When CoNiO2 (R-3m) ((0001) in-plane biaxial strain of +3.6%) is calculated with optB88-vdW, the mean atomic volume is 10.2 A^3/atom.

When Hf4SiC2P (P-6m2) is calculated with AM05, the ΔH_f is -1.01 eV atom⁻¹.

When Cl3HHg (P-1) (P = 3 GPa) is calculated with HSE06+D3, the mean atomic volume is 21.6 A^3/atom.

When beta-beryllia (P = 2.5 GPa) is calculated with HSE, the calculated E_g (direct) is 9.195 eV. In the lab, BeO (P63mc) at ambient pressure shows a band gap of 10.6 eV.

When Br4ClILu2 (P1) is calculated with rVV10 (remark: doubtful), the electron effective mass is 0.85 mₑ.

We ran GGA-PBEsol on Mn3Te4Zn (R3m) (remark: not the ground state) and found that its bulk modulus K is 33 GPa.

We ran DFT-LDA on O11Sc2Si4 (P-1) (remark: doubtful: it includes the strain energy of another functional's geometry) and found that its ΔH_f is -3.27 eV atom⁻¹.

When Br2LiRb (Immm) (uniaxial strain ∥ [100]: -1.5%) is calculated with r²SCAN, the a-axis length is 4.239 Å, the b is 7.538 Å, the c is 15.68 Å, the calculated density is 3.344 g/cm3, the mean nearest-neighbour (NN) spacing is 2.750 Å and the min. Br–1NN distance is 2.503 Å.

When NbOIBr (P1) is calculated with r2SCAN+D3(BJ) (remark: doubtful), the directional harmonic mean hole mass ⟨1/m_h*⟩⁻¹ is 3.607 mₑ.

When BrCl5Sr3 (Amm2) is calculated with MS2, the electron effective mass is 0.62 mₑ.

We ran PET-OMAD-S+D3(BJ) (machine-learned potential) on AlGaSe2 (P-6m2) (remark: without LO-TO splitting) and found that its highest-frequency Γ mode without LO–TO splitting is 456 1/cm.

When Au3Nb (P4/nmm) is calculated with r²SCAN, the a-axis length is 3.478 Å, the c is 11.74 Å, the calculated density is 15.98 g/cm3 and the mean nearest-neighbour (NN) spacing is 2.862 Å.

We ran PBEsol+D3(BJ) on Al3Bi2GaP2 (C2) and found that its mixing enthalpy with respect to I-42d Al2PBi and I-42d Ga2PBi is 1.997 meV atom⁻¹.

We ran BEEF-vdW on Rh3W (P63/mmc) and found that its lowest optical phonon frequency at Γ (imaginary shown as negative) is 100.6 1/cm.

We ran r²SCAN on GeIr (R-3m) and found that its average DOS within approximately ±0.2 eV of the Fermi level is 0.451 states/eV per atom, its ⟨v_F⟩ is 6.865 10⁵ m/s, its direction-averaged Drude plasma frequency is 6.704 eV, its in-plane Drude plasma frequency is 7.604 eV, its ħω_p,c is 4.379 eV and its direction-averaged ρλ is 9.242 10⁻¹⁶ Ω m².

When B4CdMg (Pmmm) is calculated with BEEF-vdW, the average DOS within approximately ±0.4 eV of the Fermi level is 0.215 states/eV per atom and the mixing enthalpy with respect to P6/mmm MgB2 and P6/mmm CdB2 is 23.43 meV atom⁻¹.